Q: What does r2SCAN+rVV10 give for the reaction Zn-O + NH3 → Zn-NH2 + H-O of one molecule with one Zn-O bond in amorphous ZnSnO3 (at one 1.91 Å bond picked as typical, with the attacked Zn bonded to 4 O, and the leaving O to 2 Zn and 1 Sn at angles of 103° and 117° to the bond, in the product) (remark: a learned potential made the glass; other bonds change too)?
A: The QTAIM charge of the attacked Zn center is 1.24 e, the atoms-in-molecules (AIM) net charge of the leaving oxygen is -1.27 e, the QTAIM charge of the molecule's N atom is -1.34 e and the Bader effective charge of the H atom that undergoes transfer is 0.62 e.

Task: estimate the r2SCAN+rVV10 result for the reaction Zn-O + HCl → Zn-Cl + H-O of one molecule with one Zn-O bond in amorphous InGaZnO4 (at one 1.98 Å bond picked as typical, with the attacked Zn bonded to 4 O, and the leaving O to 3 Zn and 1 In at angles of 86°, 109° and 114° to the bond, in the product) (remark: a learned potential made the glass; other bonds change too; the molecule falls apart with no barrier; the attacked bond doesn't fully break).
Answer: QTAIM charge of the attacked Zn center 1.30 e, atoms-in-molecules (AIM) net charge of the leaving oxygen -1.30 e, QTAIM charge of the molecule's Cl atom -0.65 e and Bader effective charge of the H atom that undergoes transfer 0.64 e